DFT results

Si(100)-(2×1), with one OH and one H on each dimer, and every OH on the same side of the row, Hf atom (bonded to 4 Br, and to O of the surface) of intact adsorbed HfBr4, coverage 0.85 per nm² by r2SCAN+rVV10 → shortest Hf–Br bond 2.48 Å, max. Hf-Br bond distance 2.51 Å, r(Hf_ads–O_surf) 2.24 Å, height h above the top non-H atom of the adsorbate-free slab 1.9 Å